Calculated properties

With PBE+D4, we obtain for trigonal Ga₄TeSe₃ in P3m1, #156 (-0.75% axial strain in the [1-100] direction) a mean electron effective mass of 0.09 electron masses.
Calculations on tetragonal Ca₂ScVO₆ in I4/m, #87 (+2% equibiaxial strain in (001), other strain components zero) with DFT (PBE) yield a mean electron effective mass of 1.00 electron masses.
With PBEsol+U, we obtain for wolframite NiWO₄ (+1.5% axial strain in the [001] direction) a mean electron effective mass of 1.13 electron masses.
With PBE+D3(BJ), we obtain for orthorhombic Mo₂S₃Se in Pmm2, #25 (+3.6% equibiaxial strain in (010)) (remark: doubtful: the gap is so narrow that the bands may be inverted) a mean electron effective mass of 0.58 electron masses.